PBEsol gives the copper gallium oxide CuGaO2 (R-3m) (at the lattice parameters of CuAlO2) a lowest zone-center optical phonon frequency (negative if imaginary) of 123.5 cm⁻¹, a mean high-frequency relative permittivity of 6.140, a polarization-averaged long-wavelength refractive index of 2.478 and a ne − no of -0.363. MACE-MPA-0 (machine-learned potential) predicts that Ti3VCN3 (Amm2) has a lowest zone-center optical phonon frequency (negative if imaginary) of 153.4 cm⁻¹. MACE-MPA-0+D3(BJ) (machine-learned potential) gives ordered CuIn0.5Ga0.5O2 (P-3m1) (+1.5% [0001] uniaxial strain, lateral dimensions fixed) a lowest zone-center optical phonon frequency (negative if imaginary) of 46.44 cm⁻¹. vdW-DF-cx predicts that WC-type MoN ((0001) plane strained biaxially by +2.4%) has a lowest zone-center optical phonon frequency (negative if imaginary) of 466.5 cm⁻¹. PBE+D3(BJ) gives WZ AlAs ((0001) plane strained biaxially by +3%) a lowest zone-center optical phonon frequency (negative if imaginary) of 68.52 cm⁻¹. PET-OMat-S (machine-learned potential) predicts that Ba2PCl (R-3m) has a lowest zone-center optical phonon frequency (negative if imaginary) of 69.27 cm⁻¹. r²SCAN+rVV10 gives ordered Cd0.5Hg0.5S (P3m1) a lowest zone-center optical phonon frequency (negative if imaginary) of 27.34 cm⁻¹. MACE-MPA-0 (machine-learned potential) gives the scandium cobalt silicide ScCo4Si (P-6m2) a lowest zone-center optical phonon frequency (negative if imaginary) of 63.38 cm⁻¹. PET-OMAD-S (machine-learned potential) predicts that zinc-blende CuBr ((001) plane strained biaxially by +3%) has a lowest zone-center optical phonon frequency (negative if imaginary) of 129.7 cm⁻¹. PET-OMat-S (machine-learned potential) predicts that B2 NiAl (Pm-3m) (+1.6% biaxial strain in the (111) plane) has a lowest zone-center optical phonon frequency (negative if imaginary) of 268.2 cm⁻¹. PBEsol predicts that cubic MoBaO3 has a lowest zone-center optical phonon frequency (negative if imaginary) of 138.9 cm⁻¹. MACE-MPA-0+D3(BJ) (machine-learned potential) predicts that YErV2O8 (I-4) has a lowest zone-center optical phonon frequency (negative if imaginary) of 120.2 cm⁻¹. PET-OMat-S (machine-learned potential) predicts that B3AlP2As2 (Cm) has a lowest zone-center optical phonon frequency (negative if imaginary) of 86.44 cm⁻¹. PET-MAD-S 1.6 (machine-learned potential) gives Au7In3Sn2Bi3 (P3m1) a lowest zone-center optical phonon frequency (negative if imaginary) of 12.98 cm⁻¹. GFN1-xTB (tight binding) gives δ-TiN (+3.6% equibiaxial strain in (001), other strain components zero) a lowest zone-center optical phonon frequency (negative if imaginary) of 202.7 cm⁻¹. optB88-vdW predicts that CuCl (P4/nmm) has a lowest zone-center optical phonon frequency (negative if imaginary) of 47.29 cm⁻¹.